First-principles data

[r²SCAN+D3(BJ)] 1T-NbSe2 (P-3m1), [1-100] axis strained uniaxially by +2.4%: average lateral strain = -0.500 %
[GGA-PBEsol] Cu7Si2 (P-3m1), at 6 GPa: DOS within ~0.2 eV of EF = 0.234 states/eV per atom
[GLLB-SC] Ne (Im-3m), +1% biaxial strain in the (001) plane: computed energy band gap = 21.64 eV; vs measured: unstrained Ne (solid, Fm-3m): band gap 21.4 eV (single crystal)
[GGA-PBEsol] VCrB4 (Pmma), on the lattice of VWB4: compression modulus = 194 GPa
[r²SCAN] rhombohedral BiAlO3, (10-10) plane strained biaxially by +2%: computed energy band gap = 3.37 eV
[HISS] Ta4ReTe10 (Cm), +1% biaxial strain in the (001) plane: computed energy band gap = 0.00 eV
[GGA-PBEsol] Hf3ZrC2S2 (P-3m1): formation energy = -1.47 eV per atom
[r²SCAN] Sc2GaSb (Cmcm), [001] axis strained uniaxially by -3.6%: a-axis lattice constant = 4.225 Å, lattice parameter b = 21.93 Å, cell length c = 3.879 Å, density = 5.200 g/cm3, avg. NN distance rNN = 2.788 Å, first-shell Sc bond distance (max.) = 3.221 Å